V2O3 in Pbca was studied in r²SCAN+U, where its average atomic basin volume of vanadium from Bader analysis equals 8.0 Å³ and its average atomic basin volume of oxygen from Bader analysis equals 11.3 Å³.
La₄YMg₅ in P4/mmm was studied in r2SCAN, where its average atomic basin volume of lanthanum from Bader analysis equals 32.8 Å³, its average atomic basin volume of yttrium from Bader analysis equals 24.8 Å³ and its average atomic basin volume of magnesium from Bader analysis equals 30.2 Å³.
Within r²SCAN+rVV10, In₂SnTe₄ in I-4 is found to have an average atomic basin volume of indium from Bader analysis of 23.4 Å³, an average atomic basin volume of tin from Bader analysis of 28.8 Å³ and an average atomic basin volume of tellurium from Bader analysis of 42.9 Å³.
Rb2CeO3 in C2/m was studied in r2SCAN, where its average atomic basin volume of rubidium from Bader analysis equals 24.6 Å³, its average atomic basin volume of cerium from Bader analysis equals 16.6 Å³ and its average atomic basin volume of oxygen from Bader analysis equals 16.4 Å³.
Within r2SCAN, Hf2NiGe2 in C2/m is found to have an average atomic basin volume of hafnium from Bader analysis of 14.7 Å³, an average atomic basin volume of nickel from Bader analysis of 14.1 Å³ and an average atomic basin volume of germanium from Bader analysis of 19.0 Å³.
Within r2SCAN, PrCu₂In in Fm-3m is found to have an average atomic basin volume of praseodymium from Bader analysis of 19.7 Å³, an average atomic basin volume of copper from Bader analysis of 17.7 Å³ and an average atomic basin volume of indium from Bader analysis of 22.7 Å³.
Nb₆PtAu in Pm-3 was studied in r2SCAN, where its average atomic basin volume of niobium from Bader analysis equals 15.7 Å³, its average atomic basin volume of platinum from Bader analysis equals 23.2 Å³ and its average atomic basin volume of gold from Bader analysis equals 22.8 Å³.
Ta5Cu in C2/m was studied in r2SCAN, where its average atomic basin volume of tantalum from Bader analysis equals 17.4 Å³ and its average atomic basin volume of copper from Bader analysis equals 15.5 Å³.
Within r2SCAN, TaMn₃ in R-3m is found to have an average atomic basin volume of tantalum from Bader analysis of 16.6 Å³ and an average atomic basin volume of manganese from Bader analysis of 13.0 Å³.
Cs₂CoAt₄ in P2₁/m was studied in r²SCAN+rVV10, where its average atomic basin volume of cesium from Bader analysis equals 41.4 Å³, its average atomic basin volume of cobalt from Bader analysis equals 16.5 Å³ and its average atomic basin volume of astatine from Bader analysis equals 58.4 Å³.
Within r2SCAN, Sc2Co3Si in P63/mmc is found to have an average atomic basin volume of scandium from Bader analysis of 10.5 Å³, an average atomic basin volume of cobalt from Bader analysis of 14.9 Å³ and an average atomic basin volume of silicon from Bader analysis of 17.3 Å³.
Within r²SCAN+rVV10, (N₂H₆)(HPO₃F)₂ in C2/c is found to have an average atomic basin volume of nitrogen from Bader analysis of 12.2 Å³, an average atomic basin volume of hydrogen from Bader analysis of 1.8 Å³, an average atomic basin volume of phosphorus from Bader analysis of 2.9 Å³, an average atomic basin volume of oxygen from Bader analysis of 17.9 Å³ and an average atomic basin volume of fluorine from Bader analysis of 16.5 Å³.
MgRhIr₂B in P4/mmm was studied in r2SCAN, where its average atomic basin volume of magnesium from Bader analysis equals 5.3 Å³, its average atomic basin volume of rhodium from Bader analysis equals 17.2 Å³, its average atomic basin volume of iridium from Bader analysis equals 20.0 Å³ and its average atomic basin volume of boron from Bader analysis equals 5.4 Å³.
Within r2SCAN, L12 Pt₃Ga is found to have an average atomic basin volume of platinum from Bader analysis of 16.5 Å³ and an average atomic basin volume of gallium from Bader analysis of 10.2 Å³.
Within r2SCAN, gamma-zirconium monohydride is found to have an average atomic basin volume of zirconium from Bader analysis of 19.2 Å³ and an average atomic basin volume of hydrogen from Bader analysis of 6.9 Å³.
Mg₂Rh₃Zn in Cmmm was studied in r2SCAN, where its average atomic basin volume of magnesium from Bader analysis equals 5.0 Å³, its average atomic basin volume of rhodium from Bader analysis equals 21.3 Å³ and its average atomic basin volume of zinc from Bader analysis equals 11.4 Å³.